{"compound": "low-density non-crystalline InGaZnO4 (mass density 5.53 g/cm³)", "system": "O atom (bonded to 2 In and 2 Ga; 2.98 Å from the defect) at interstitial H (charge +1; as a hydroxyl; nearest metals Ga at 2.4 Å, Ga at 2.5 Å, In at 2.7 Å, Ga at 2.8 Å and In at 3.5 Å)", "method": "LAK on r2SCAN geometries", "remark": "such values missed their lab check; a learned potential made the glass", "¹⁷O quadrupolar coupling constant C_Q [MHz]": -2.90}
{"compound": "amorphous multicomponent oxide with In, Ga and Zn cations in a mole ratio of 2:1:1", "system": "O atom (bonded to 1 In and 2 Ga at 1.84 to 2.31 Å), melt-quench model no. 5, without defects", "method": "LAK on r2SCAN geometries", "remark": "such values missed their lab check; a learned potential made the glass", "¹⁷O quadrupolar coupling constant C_Q [MHz]": 3.94}
{"compound": "amorphous In-Ga-Zn oxide (In:Ga:Zn = 4:2:3)", "system": "O atom (bonded to 2 In, 1 Ga and 1 Zn; 3.96 Å from the defect) at an O vacancy holding one H (charge +1; as H on metal; the missing O was bonded to 2 In and 1 Zn; nearest metals In at 2.0 Å, Zn at 2.1 Å, In at 2.1 Å, Ga at 3.5 Å and In at 3.5 Å)", "method": "HSE06 on r2SCAN geometries", "remark": "such values missed their lab check; a learned potential made the glass", "¹⁷O quadrupolar coupling constant C_Q [MHz]": -2.11}
{"compound": "amorphous multicomponent oxide with In, Ga and Zn cations in a mole ratio of 1:2:1", "system": "O atom (bonded to 2 Ga and 1 Zn at 1.84 to 1.94 Å) (the higher in coupling of 2 such), melt-quench model no. 4, without defects", "method": "DFT (r2SCAN)", "remark": "such values missed their lab check; a learned potential made the glass", "¹⁷O quadrupolar coupling constant C_Q [MHz]": 5.46, "quadrupolar asymmetry": 0.57}
{"compound": "amorphous In-Ga oxide (In:Ga = 1:1)", "system": "O atom (bonded to 1 In and 2 Ga; 3.52 Å from the defect) at interstitial H (charge +1; as a hydroxyl; nearest metals In at 2.6 Å, Ga at 2.8 Å, In at 2.8 Å, Ga at 3.0 Å and Ga at 3.0 Å)", "method": "DFT (r2SCAN)", "remark": "such values missed their lab check; a learned potential made the glass", "¹⁷O quadrupolar coupling constant C_Q [MHz]": 4.92, "quadrupolar asymmetry": 0.38}
{"compound": "non-crystalline In-Zn oxide of metal composition In:Zn = 5:1", "system": "O atom (bonded to 3 In and 1 Zn; 3.58 Å from the defect) at interstitial H (charge -1; as a hydroxyl; nearest metals Zn at 2.5 Å, In at 2.6 Å, In at 2.8 Å, In at 2.9 Å and In at 2.9 Å)", "method": "LAK on r2SCAN geometries", "remark": "such values missed their lab check; a learned potential made the glass; it may ionize in a larger cell; metals trap two of the electrons, and in HSE06 such forms are almost never as stable as charge +1; includes a lasting rearrangement of the glass", "¹⁷O quadrupolar coupling constant C_Q [MHz]": -1.86}
{"compound": "amorphous multicomponent oxide with In, Ga and Zn cations in a mole ratio of 3:2:1", "system": "O atom (bonded to 1 In and 2 Ga at 1.82 to 2.22 Å), melt-quench model no. 2, without defects", "method": "HSE06 on r2SCAN geometries", "remark": "such values missed their lab check; a learned potential made the glass", "¹⁷O quadrupolar coupling constant C_Q [MHz]": 5.69}
{"compound": "amorphous In-Ga-Zn oxide (In:Ga:Zn = 1:4:1)", "system": "O atom (of a hydroxyl; neighbours Ga at 1.94 Å (which has 5 O), In at 2.09 Å (5 O); H at 0.987 Å; 0.99 Å from the defect) at interstitial H (charge +1; as a hydroxyl; nearest metals Ga at 2.4 Å, Ga at 2.6 Å, In at 2.6 Å, Ga at 2.8 Å and Ga at 2.9 Å)", "method": "HSE06 on r2SCAN geometries", "remark": "such values missed their lab check; a learned potential made the glass; includes a lasting rearrangement of the glass", "¹⁷O quadrupolar coupling constant C_Q [MHz]": 6.89, "quadrupolar asymmetry": 0.26}
{"compound": "non-crystalline Ga-Zn oxide of metal composition Ga:Zn = 5:1", "system": "O atom (bonded to 2 Ga and 2 Zn; to 2 Ga and 1 Zn without the defect; 3.34 Å from the defect) at interstitial H (charge +1; as a hydroxyl; nearest metals Zn at 2.4 Å, Ga at 2.6 Å, Ga at 2.6 Å, Zn at 2.8 Å and Zn at 2.8 Å)", "method": "HSE06 on r2SCAN geometries", "remark": "such values missed their lab check; a learned potential made the glass", "¹⁷O quadrupolar coupling constant C_Q [MHz]": -2.01}
{"compound": "amorphous multicomponent oxide with In, Ga and Zn cations in a mole ratio of 3:1:2", "system": "O atom (bonded to 1 In, 1 Ga and 2 Zn at 1.87 to 2.20 Å) (the higher in coupling of 2 such), melt-quench model no. 6, without defects", "method": "LAK on r2SCAN geometries", "remark": "such values missed their lab check; a learned potential made the glass", "¹⁷O quadrupolar coupling constant C_Q [MHz]": 1.87}
{"compound": "amorphous multicomponent oxide with In, Ga and Zn cations in a mole ratio of 1:3:2", "system": "O atom (bonded to 1 In, 1 Ga and 1 Zn at 1.84 to 2.09 Å), melt-quench model no. 4, without defects", "method": "DFT (r2SCAN)", "remark": "such values missed their lab check; a learned potential made the glass", "¹⁷O quadrupolar coupling constant C_Q [MHz]": 4.96, "quadrupolar asymmetry": 0.29}
{"compound": "non-crystalline In-Ga oxide of metal composition In:Ga = 3:1", "system": "O atom (bonded to 3 In and 1 Ga; 3.57 Å from the defect) at an O vacancy (charge +2; the missing O was bonded to 3 In and 1 Ga; nearest metals Ga at 1.9 Å, In at 2.3 Å, In at 2.5 Å, In at 2.5 Å and In at 3.4 Å)", "method": "DFT (r2SCAN)", "remark": "such values missed their lab check; a learned potential made the glass; includes a lasting rearrangement of the glass", "¹⁷O quadrupolar coupling constant C_Q [MHz]": -1.85, "quadrupolar asymmetry": 0.54}